Calculated properties

According to r²SCAN, triclinic NaBaP3O9·3H2O (No. 2) has an elastic tensor component C44 of 13.1 GPa, an elastic tensor component C55 of 14.7 GPa, an elastic tensor component C66 of 12.2 GPa, an elastic tensor component C14 of -1.8 GPa, an elastic tensor component C15 of -6.7 GPa and an elastic tensor component C16 of 5.9 GPa.

According to r²SCAN, fergusonite NdNbO4 has an elastic tensor component C11 of 193 GPa, an elastic tensor component C12 of 56.9 GPa, an elastic tensor component C13 of 125 GPa, an elastic tensor component C22 of 197 GPa, an elastic tensor component C23 of 98.6 GPa and an elastic tensor component C33 of 262 GPa.